First-principles data

compound; symmetry; system; functional; result
Ta3WMn2; -; (101)-oriented film, about 12 Å thick ({310} on the underlying cubic axes), with Cr for the outermost Mn; HISS; magnetic moment per atom 0.29 Bohr magnetons per atom
WPt3; #59; neutral W-on-Pt antisite (site 2 of 2), 32-atom cell; r²SCAN; "average outward breathing displacement of the defect's nearest neighbours -0.019 angstrom; maximum atomic displacement in the host lattice 0.065 angstrom"
BaCaGeS4; #11; -; TASK; "theoretical widest gap in the density of states around EF 3.587 eV; theoretical energy gap between occupied and unoccupied states 3.587 eV"
SnGeSi4; #119; (100) surface, 6.0 Å film, hydrogen-capped; PBEsol; theoretical band-gap energy 1.01 eV
KNbO3; #38; -; PBEsol; effective mass of electrons 0.47 m₀
V6CrGe; #200; neutral interstitial H, 32-atom cell, from the pure elements; PBEsol; formation enthalpy -0.31 eV
L21 TiNi2Ga; -; (110) surface, 4.1 Å film; SevenNet-l3i5 (machine-learned potential); surface energy σ 1.20 J/m2
GaAl5N6; Amm2; neutral N vacancy (site 5 of 6), 48-atom cell; PBEsol; "total spin magnetic moment of the cell 1 μ_B; max. atomic spin moment ms 0.049 μ_B"
Hf4AlC2Sb; #187; As incorporated on the Sb sublattice, 1 in 4; r²SCAN; density of states within about 0.4 eV of the Fermi energy 0.345 states/eV per atom
SnGe2SiSe8; #3; Sb incorporated on the Se sublattice (next to 1 Si and 1 Sn), 1 in 16; PBEsol; ΔE_sub 1.45 eV
ZrIrCo4; F-43m; Ni substituting for Co, 1 in 16; MACE-MPA-0 (machine-learned potential); ΔE_sub -0.13 eV
BaTl2O2; #166; -; r²SCAN+D3(BJ); "shear modulus (VRH average) 14.84 GPa; VRH-averaged elastic modulus E 39.24 GPa; elastic stiffness c11 68.09 GPa; elastic stiffness c12 43.12 GPa; elastic stiffness c13 22.99 GPa; elastic stiffness c33 39.97 GPa"